Formula  Symmetry  System  Functional  Remark  E_surf [J m-2]  measured
alpha-PbO2-type TiO2  -  (0 0 1) slab, 4.9 Å film  rigid-ion Morse (force field)  -  1.55  TiO2 (rutile, P42/mnm): mean surface energy = 2.2 J/m² (calorimetry)
ZrNbSi2  R-3m  (11-20) surface, 3.7 Å film  DFT-PBE  -  1.78  -
NaPtInPb  F-43m  (110) surface, 4.9 Å film  DFT (LDA)  doubtful: it includes the strain energy of another functional's geometry  0.41  -
MnNb  No. 65  (0 1 0) slab, 6.8 Å film  DFT-PBE  -  1.93  -
W  -  (1 1 0) slab, 4.5 Å film  WC  doubtful: it includes the strain energy of another functional's geometry  3.38  W (Im-3m): mean surface energy = 2.8 J/m² (crystal-vapor)
α-quartz SiO2  No. 154  (0001) slab, 9.1 Å film  PBE+D3(BJ)  -  2.41  SiO2 (quartz, P3121): mean surface energy = 0.78 J/m² (powder)
Co4Fe  No. 139  (1 1 0) slab, 3.5 Å film  DFT-PBE  -  2.40  -
rock-salt CsCl  Fm-3m  (110) surface, 12.2 Å film  PBEsol+D3(BJ)  doubtful: it includes the strain energy of another functional's geometry  0.35  -